TeO3 (tellurium(VI) oxide) in Pnma, no. 62; r2SCAN; rms displacement along one axis at 0 K (Te): 0.026 Å; rms displacement along one axis at 0 K (O): 0.054 Å
CuRhSiS4 in Imma, no. 74; r2SCAN; rms displacement along one axis at 0 K (Cu): 0.047 Å; rms displacement along one axis at 0 K (Rh): 0.031 Å; rms displacement along one axis at 0 K (Si): 0.047 Å; rms displacement along one axis at 0 K (S): 0.044 Å
SrCr2As2 in I4/mmm; r2SCAN; rms displacement along one axis at 0 K (Sr): 0.046 Å; rms displacement along one axis at 0 K (Cr): 0.047 Å; rms displacement along one axis at 0 K (As): 0.043 Å
Zn2TiO4 (dizinc titanate) in Fd-3m, no. 227; r2SCAN; rms displacement along one axis at 0 K (Zn): 0.041 Å; rms displacement along one axis at 0 K (Ti): 0.038 Å; rms displacement along one axis at 0 K (O): 0.056 Å
uranium titanium niobium oxide (UTiNb2O10) in Fddd, no. 70; r2SCAN; rms displacement along one axis at 0 K (U): 0.031 Å; rms displacement along one axis at 0 K (Ti): 0.041 Å; rms displacement along one axis at 0 K (Nb): 0.033 Å; rms displacement along one axis at 0 K (O): 0.063 Å
Y2O2(SeO4) in I4_1/acd, no. 142; r2SCAN; rms displacement along one axis at 0 K (Y): 0.035 Å; rms displacement along one axis at 0 K (Se): 0.034 Å; rms displacement along one axis at 0 K (O): 0.057 Å
CaCuIn2 in Cmcm; r2SCAN; rms displacement along one axis at 0 K (Ca): 0.055 Å; rms displacement along one axis at 0 K (Cu): 0.048 Å; rms displacement along one axis at 0 K (In): 0.041 Å
lithium neodymium titanium oxide (LiNdTiO4) in P4/nmm, no. 129; r2SCAN; rms displacement along one axis at 0 K (Li): 0.084 Å; rms displacement along one axis at 0 K (Nd): 0.032 Å; rms displacement along one axis at 0 K (Ti): 0.037 Å; rms displacement along one axis at 0 K (O): 0.058 Å
silver magnesium ruthenium fluoride (AgMgRuF6) in P-31c, no. 163; r2SCAN; rms displacement along one axis at 0 K (Ag): 0.046 Å; rms displacement along one axis at 0 K (Mg): 0.055 Å; rms displacement along one axis at 0 K (Ru): 0.038 Å; rms displacement along one axis at 0 K (F): 0.067 Å
Ba2AlTaO6 (barium aluminum tantalate) in R-3m, no. 166; r2SCAN; rms displacement along one axis at 0 K (Ba): 0.036 Å; rms displacement along one axis at 0 K (Al): 0.044 Å; rms displacement along one axis at 0 K (Ta): 0.027 Å; rms displacement along one axis at 0 K (O): 0.056 Å
TiGeSb in P4/nmm, no. 129; r2SCAN; rms displacement along one axis at 0 K (Ti): 0.041 Å; rms displacement along one axis at 0 K (Ge): 0.039 Å; rms displacement along one axis at 0 K (Sb): 0.035 Å
rubidium palladium fluoride (Rb2PdF6) in Fm-3m, no. 225; r2SCAN; rms displacement along one axis at 0 K (Rb): 0.054 Å; rms displacement along one axis at 0 K (Pd): 0.041 Å; rms displacement along one axis at 0 K (F): 0.073 Å
strontium magnesium germanide (SrMgGe) in Pnma, no. 62; r2SCAN; rms displacement along one axis at 0 K (Sr): 0.045 Å; rms displacement along one axis at 0 K (Mg): 0.061 Å; rms displacement along one axis at 0 K (Ge): 0.045 Å
double perovskite barium indium niobate; r2SCAN; rms displacement along one axis at 0 K (Ba): 0.037 Å; rms displacement along one axis at 0 K (In): 0.030 Å; rms displacement along one axis at 0 K (Nb): 0.030 Å; rms displacement along one axis at 0 K (O): 0.062 Å
Rh2O3(III)-type diindium trioxide; r2SCAN; rms displacement along one axis at 0 K (In): 0.032 Å; rms displacement along one axis at 0 K (O): 0.054 Å
MgSb2Te4 in R-3m, no. 166; r2SCAN+rVV10; rms displacement along one axis at 0 K (Mg): 0.065 Å; rms displacement along one axis at 0 K (Sb): 0.043 Å; rms displacement along one axis at 0 K (Te): 0.041 Å